Simulation summary

formula; space group; case; theory; remark; result
gaseous Si(OH)(OEt); -; name: ethoxo(hydroxo)silicon; binary-encounter-Bethe (BEB) theory on Hartree-Fock orbitals with an ωB97M-V threshold; this method missed its lab check; peak total electron-impact ionization cross section 11.3 Å²
N_2O≡Si• dangling bond with added S, near the Si₄O₅N₂/Si(001) interface; -; 4.1 Å into the amorphous Si4O5N2 from interface 1; DFT-r2SCAN; "one site in one model; shallow levels aren't counted; a lower structure may be missing; the passivant also bonds to other atoms"; stable charge across the gap of Si -1 e
aqueous [Zr(C₂H₄NO₂)(OH)(H₂O)₄]²⁺ ion; -; "pentagonal bipyramidal, singlet, ligand bound by 1 O on N and 1 carbonyl O, protonated at amide N; ligand, in any protonation state: acetohydroxamate"; B3LYP-D4/C-PCM with no outer waters; -; highest harmonic wavenumber 3857 cm-1
ZrO₂, polar orthorhombic Pca21 structure, O sublattice 3.12% vacant with no charge compensation; -; (001) film at +2% biaxial strain, Zr32O62 cell, uniform polarization reversal with oxygen crossing the cation planes, through Pbcm; HSE06 on r²SCAN+rVV10 geometries; not checked against measurements; switching barrier 150.8 meV per formula unit
reaction 2 Ni(dmap)2(g) + 13 AlH(CH3)2(g) → Ni2Al3(s) + 4 Al(dmap)(CH3)2(g) + 6 Al(CH3)3(g) + 13/2 H2(g); -; dmap: 1-dimethylamino-2-propoxide; ωB97M(2) with measured sublimation enthalpies and rev-vdW-DF2's formation energy of the solid; the same calculation in ωB97M-V missed its lab check; reaction enthalpy at 298 K -15.52 eV
an interstitial O2 molecule in amorphous Ga-Zn oxide (Ga:Zn = 5:1); -; mean over sites beside voids; DD-PBE0; "a learned potential made the glass; not checked against measurements, and a related check on crystals missed"; effective correlation energy U 0.25 eV
InAlP₂ (space group P-4m2) in which Be replaces 3.12% of the Al atoms (3.4×10²⁰ cm⁻³); -; ordered alloy, periodic array of neutral dopants, at the undoped r2SCAN lattice, no spin-orbit coupling; DFT-r2SCAN; not checked against measurements; number of free holes per dopant 1
amorphous SnO2; -; one H2 molecule, at one cell's lowest site, centred 1.91 Å from the nearest atom of the undisturbed glass, closest contact H to O 1.84 Å; PBE0-D3(BJ) on r²SCAN+rVV10 geometries; "not checked against measurements; a learned potential made the glass; for the intact gas, which may also react with the glass"; solution energy (from the free gas, negative if bound) 0.47 eV
dissociation of adsorbed N(CH₃)₂ into adsorbed CH₃NCH₂ and H on the C-covered, Al-terminated Al₃Ti(110) surface (11.4 C nm⁻²); -; 1.4 nm² cell; RPBE//rev-vdW-DF2; "not checked against measurements; the surface itself rearranges; an adsorbed state may be short-lived; may include a further rebuilding of the surface"; reaction energy (each species adsorbed separately) 0.61 eV
Re_2 cluster on hydroxylated α-Al₂O₃(0001) with 15.3 bridging OH groups per nm²; -; lowest form found, unreacted with the surface; rev-vdW-DF2; the same calculation in r2SCAN+rVV10 missed its lab check; "binding energy per atom against isolated adatoms (positive if bound) 2.17 eV; energy to detach one atom as an isolated adatom 4.33 eV; energy per atom relative to the bulk metal 5.31 eV; binding energy per atom against free atoms (positive if bound) 2.77 eV"
the reaction (CH3)3CNH2* → CH3C(CH2)(CH3)NH2* + H* on Ru(0001) precovered with 11.8 F per nm²; -; 1.02 nm² cell; harmonic transition-state theory on r²SCAN+rVV10//rev-vdW-DF2; "the same calculation in rev-vdW-DF2 missed its lab check on clean surfaces' barriers; the barrier may be too high, as the path starts above the reactants' lowest state; may be too fast, as any rise to the separated fragments isn't counted"; "log10 of the forward rate constant in s⁻¹ (200 °C) 0.3; log10 of the forward rate constant in s⁻¹ (300 °C) 2.3; log10 of the forward rate constant in s⁻¹ (400 °C) 3.7"
surface of amorphous HfO₂, initially bare, where 2.5 O per nm² are each replaced by 2 Br; -; recoil ejection of HfBr from the surface, kick along the outward normal to the group HfBr as a whole with ligands that it shared with its neighbours, which has 3 Hf-O, 3 Hf-Br and 1 Br-Hf bonds to the surface and whose Hf lies 1.62 Å below the highest atom, 1.19 nm² cell at 0 K, one trajectory after a recoil of 20.29 eV, the departing fragment being the kicked atoms with any ligands that hung on them, less any that have broken away; r²SCAN molecular dynamics; a learned potential made the glass; "magnetic moment within the departing fragment's atomic spheres (at 132.77 fs) 0.00 μB; magnetic moment within the departing fragment's atomic spheres (at 168.73 fs) 0.00 μB; magnetic moment within the departing fragment's atomic spheres (at 207.73 fs) 0.00 μB; magnetic moment within the departing fragment's atomic spheres (at 249.72 fs) 0.00 μB"
fluorinated (111)-oriented slab of bixbyite In₂O₃ with 3.4 × 10¹⁴ fluorine atoms per cm²; -; reaction In(OiPr)2* + F* → In vacancy + InF(OiPr)2(g) at a top In atom (originally bonded to 3 O and 3 F), 1.78 nm² cell; rev-vdW-DF2//r²SCAN+rVV10; not checked against measurements; desorption energy of the etch product 6.10 eV
amorphous 1:1:2 indium-gallium-zinc oxide; -; "O atom (neighbours Ga at 1.83 Å (which has 4 O), Ga at 1.85 Å (4 O), Zn at 2.14 Å (4 O); 3.19 Å from the defect) at an O vacancy (charge 0; the missing O was bonded to 1 In and 2 Zn; nearest metals Zn at 1.9 Å, Zn at 2.0 Å, Ga at 2.7 Å, In at 2.7 Å and Zn at 3.5 Å)"; LAK with a full core hole on r²SCAN geometries; "such values missed their lab check; a learned potential made the glass"; "shift of the onset of the O K-edge absorption (relative to the same atom without the defect) 0.39 eV; shift of the centroid of the O K-edge absorption (relative to the same atom without the defect) 0.19 eV"
the transition state of the gas-phase protolysis Rh(Me-amd)(CO)2 + PH3 → Rh(PH2)(CO)2 + HMe-amd; -; "singlet path; HMe-amd: N,N'-dimethylacetamidine, Me-amd: N,N'-dimethylacetamidinate"; ωB97X-D3(BJ); -; "magnitude of the imaginary frequency 832 cm-1; total Hirshfeld charge on the first reactant's atoms -0.10 e"
aqueous cleavage of the Ti-N bond of Ti(OOH)(OH)2-NHTi(OH)3 (a cluster model of titanium nitride in peroxide) by water; -; 3 further explicit waters, in pure water, hydrolysis; LC-ωPBE-D3(BJ)/SMD//B3LYP-D4; "this method missed its lab check; includes the metal's uptake of water; the metal may hold too few waters; forms with a further bridge, which can be much lower, were left out"; "Gibbs energy of the reactant complex relative to the separated reactants (25 °C) -11.9 kJ/mol; Gibbs energy of the transition state relative to the separated reactants (Ti-N breaks and H transfer, 25 °C) 19.2 kJ/mol; Gibbs energy of the product complex relative to the separated reactants (25 °C) -86.7 kJ/mol"
beta-Ga2O3; C2/m; Mg on Ga's site next to Zn on Ga's site, charge -1, spin 1/2, on the Ga site with 4 O at a mean 1.84 Å and the Ga site with 6 O at a mean 2.00 Å, about C1 symmetry, nucleus: Zn with 4 O at 1.89 to 1.99 Å, part of the defect, 1.99 Å from the atom with the most spin; DFT-HSE06; the isotropic part lacks core polarization; "isotropic ⁶⁷Zn hyperfine coupling a -12.9 MHz; axial ⁶⁷Zn hyperfine coupling b (A∥ = a + 2b) -1.56 MHz"
reaction MoHCp(CO)3* → MoH(cyclo[CCHCHCHCH])(CO)3* + H* on Mo(110) precovered with 11.4 H per nm²; -; 1.75 nm² cell; harmonic transition-state theory on r²SCAN+rVV10//rev-vdW-DF2; "the same calculation in rev-vdW-DF2 missed its lab check on clean surfaces' barriers; the barrier may be far too high, as the path may not begin at the reactant's lowest pose; may be too fast, as any rise to the separated fragments isn't counted"; log10 of the reaction probability per collision from the gas (300 °C, if the layer doesn't block it) 0.0
α-Sb₂Te₃; -; Ptᵢ; DD-RSH-CAM; "a lower state may be missing; a further charge may be stable; this method missed its lab check"; only stable charge 0.00 e
4H-SiC; P6₃mc; P_Si-C_Si, on the quasi-cubic site of Si and the quasi-cubic site of Si, net spin 0 μB at charge +1 and 1 μB at charge 0; DFT-HSE06; "one charge is never the lowest (negative U); such values missed their lab check"; "relaxation energy (charge +1, from the geometry of charge 0) 1.25 eV; Huang Rhys factor (charge +1, from the geometry of charge 0) 17; effective phonon energy (charge +1, along the +1/0 configuration coordinate) 72 meV; effective phonon energy (charge 0, along the +1/0 configuration coordinate) 45 meV; emission width at 0 K (hole capture at charge 0) 0.39 eV"
a free-standing (101) film of 8 cation layers cut from polar orthorhombic (Pca21) Hf0.5Zr0.5O2; -; polar axis c, Hf and Zr in alternate planes, 1×2 cell, with 1 × (OH⁻ added on the positive face and H⁺ added on the negative face) per 74 Å² cell; one-shot HSE06 on r²SCAN+rVV10 orbitals and geometries; "not checked against measurements; includes the effect of the field from its faces' net charge; the bare film is only metastable"; energy change from the bare film (per pair of charges put on the faces, taking up H2O, negative if favorable) -3.359 eV
product complex of the gas-phase reaction Mo(N(CH3)2)4 + C6H5OH → Mo(OC6H5)(N(CH3)2)3 + HN(CH3)2; -; "singlet; second reactant: a molecular model of a phenolic hydroxyl; surface modeled: an oxidised carbon mask, or a resist"; ωB97M-V//ωB97X-D3(BJ); not checked against measurements; enthalpy at 298 K relative to the separated reactants -76.9 kJ/mol
atomic Si adlayer on Rh(100); -; 1.16 nm² cell; RPBE//rev-vdW-DF2; -; "mean formation energy per adsorbate (0.9 per nm², against SiH4(g) and H2(g)) -1.85 eV; mean formation energy per adsorbate (2.6 per nm², against SiH4(g) and H2(g)) -1.83 eV; mean formation energy per adsorbate (5.2 per nm², against SiH4(g) and H2(g)) -1.74 eV; mean formation energy per adsorbate (7.7 per nm², against SiH4(g) and H2(g)) -1.55 eV; mean formation energy per adsorbate (13.8 per nm², against SiH4(g) and H2(g)) -1.01 eV; mean formation energy per adsorbate (17.2 per nm², against SiH4(g) and H2(g)) -0.82 eV"
the aqueous oxidation of the Si-C bond of SiF3-CH2SiH3 (a cluster model of SiC or SiCO) by peracetic acid; -; 3 further explicit waters, etchant at 1 mol/L, multistep oxidation; ωB97M-V/C-PCM//B3LYP-D4; "this method missed its lab check; the change with temperature is unreliable; probably too high, as this functional overestimates saddles with a long O-O bond"; log10 of the Eyring rate per bond in s⁻¹ (80 °C, 1 mol/L of etchant) -10.7